- HfZrTi2O8 in Cm, -3% uniaxial strain along [010]: r2SCAN longest Ti–neighbour distance in the first coordination sphere 2.052 Å, average transverse strain 0.778 %
- TiO2(B) in C2/m, +2.4% uniaxial strain along [001]: PBE longest Ti–neighbour distance in the first coordination sphere 2.211 Å, average transverse strain -0.710 %
- HfTiGe2Si2 in C2, -0.8% uniaxial strain along [001]: r2SCAN longest Ti–neighbour distance in the first coordination sphere 3.343 Å, average transverse strain 0.161 %
- HfTi2N3 in Immm, No. 71: PBE longest Ti–neighbour distance in the first coordination sphere 2.212 Å
- Ti2MoVSi4 in Pmm2, -1.5% biaxial strain in the (010) plane: PBE longest Ti–neighbour distance in the first coordination sphere 2.894 Å, out-of-plane strain ε⊥ for the (010) orientation 1.037 %
- Pb3HfTi2O9 in Cmmm, No. 65, at 4 GPa: r2SCAN longest Ti–neighbour distance in the first coordination sphere 1.999 Å, ΔV/V -2.113 %
- TiW2 in Cmmm, No. 65, -0.75% biaxial strain in the (001) plane: PBE longest Ti–neighbour distance in the first coordination sphere 3.206 Å, out-of-plane strain ε⊥ for the (001) orientation 0.828 %
- TiB in Pnma, +2% biaxial strain in the (100) plane: PBE longest Ti–neighbour distance in the first coordination sphere 2.617 Å, out-of-plane strain ε⊥ for the (100) orientation -0.919 %
- Ti3GeO8 in Cm, No. 8, +1.5% biaxial strain in the (100) plane: PBEsol longest Ti–neighbour distance in the first coordination sphere 1.997 Å, out-of-plane strain ε⊥ for the (100) orientation -1.917 %
- Sr3SnTi2O9 in Cmmm, No. 65, +0.8% biaxial strain in the (001) plane: PBEsol longest Ti–neighbour distance in the first coordination sphere 1.976 Å, out-of-plane strain ε⊥ for the (001) orientation -0.464 %
- TiTaNbCo9 in Amm2, No. 38, -4.5% uniaxial strain along [001]: PBE longest Ti–neighbour distance in the first coordination sphere 2.560 Å, average transverse strain 0.665 %
- B27 TiSi, +1% uniaxial strain along [001]: PBE longest Ti–neighbour distance in the first coordination sphere 2.779 Å, average transverse strain -0.213 %
- HfTi3O8 in Cm, No. 8, -2.25% biaxial strain in the (001) plane: PBE longest Ti–neighbour distance in the first coordination sphere 1.973 Å, out-of-plane strain ε⊥ for the (001) orientation 2.969 %
- Ti4MoN5 in C2/m, No. 12, -3% biaxial strain in the (001) plane: PBEsol longest Ti–neighbour distance in the first coordination sphere 2.193 Å, out-of-plane strain ε⊥ for the (001) orientation 2.261 %
- Ti3PtSi4 in Pm, -4.5% uniaxial strain along [001]: r2SCAN longest Ti–neighbour distance in the first coordination sphere 2.722 Å, average transverse strain 1.513 %
- Ti2NbVO8 in Immm, -1.6% biaxial strain in the (010) plane: PBEsol longest Ti–neighbour distance in the first coordination sphere 1.962 Å, out-of-plane strain ε⊥ for the (010) orientation 0.577 %
- Ti2GeSi3 in P2/c, No. 13, -1% biaxial strain in the (001) plane: PBEsol longest Ti–neighbour distance in the first coordination sphere 3.226 Å, out-of-plane strain ε⊥ for the (001) orientation 0.242 %
- TiSiO4 in Cmmm, No. 65, +1% biaxial strain in the (001) plane: PBE longest Ti–neighbour distance in the first coordination sphere 2.047 Å, out-of-plane strain ε⊥ for the (001) orientation -0.542 %
- Pb3ZrTi2O9 in Pmm2, No. 25, +3% biaxial strain in the (100) plane: LDA longest Ti–neighbour distance in the first coordination sphere 1.997 Å, out-of-plane strain ε⊥ for the (100) orientation -2.219 %
- PbTiO3 in Amm2, No. 38: PBE longest Ti–neighbour distance in the first coordination sphere 1.983 Å
- ZrTi3O8 in Cm, +3% biaxial strain in the (010) plane: PBEsol longest Ti–neighbour distance in the first coordination sphere 2.206 Å, out-of-plane strain ε⊥ for the (010) orientation -2.368 %
- Ti2ZnSn in Pmmm, No. 47, at 1.5 GPa: PBEsol longest Ti–neighbour distance in the first coordination sphere 2.994 Å, ΔV/V -1.230 %
- Ti5Nb in Pmm2, No. 25, -3% biaxial strain in the (001) plane: PBEsol longest Ti–neighbour distance in the first coordination sphere 3.069 Å, out-of-plane strain ε⊥ for the (001) orientation 2.564 %
- TaTiSi2 in Cmmm, No. 65: PBEsol longest Ti–neighbour distance in the first coordination sphere 2.894 Å
- TiTaO4 in Cmmm, No. 65, -1% biaxial strain in the (100) plane: PBEsol longest Ti–neighbour distance in the first coordination sphere 1.984 Å, out-of-plane strain ε⊥ for the (100) orientation 0.351 %
- Sr2HfTiO6 in Pmm2, No. 25, +2.25% uniaxial strain along [100]: PBEsol longest Ti–neighbour distance in the first coordination sphere 2.203 Å, average transverse strain -0.488 %
- HfTi3Si4 in Pmmm, No. 47, +1.5% biaxial strain in the (010) plane: PBE longest Ti–neighbour distance in the first coordination sphere 2.932 Å, out-of-plane strain ε⊥ for the (010) orientation -2.068 %
- HfTiO4 in Pc, No. 7, -0.5% biaxial strain in the (010) plane: PBEsol longest Ti–neighbour distance in the first coordination sphere 2.166 Å, out-of-plane strain ε⊥ for the (010) orientation 0.503 %
- Ti4VCN4 in Immm, No. 71, -1% biaxial strain in the (001) plane: r2SCAN longest Ti–neighbour distance in the first coordination sphere 2.145 Å, out-of-plane strain ε⊥ for the (001) orientation 0.612 %
- Ba2TiPbO6 in Amm2, No. 38, -1.5% uniaxial strain along [100]: PBEsol longest Ti–neighbour distance in the first coordination sphere 1.899 Å, average transverse strain 0.597 %
- Ti3Mo5CN7 in Cm, No. 8, +1.2% biaxial strain in the (010) plane: PBE longest Ti–neighbour distance in the first coordination sphere 2.207 Å, out-of-plane strain ε⊥ for the (010) orientation -0.847 %
- Gd2TiN3 in Immm, No. 71, -1% biaxial strain in the (100) plane: PBEsol longest Ti–neighbour distance in the first coordination sphere 2.335 Å, out-of-plane strain ε⊥ for the (100) orientation 0.629 %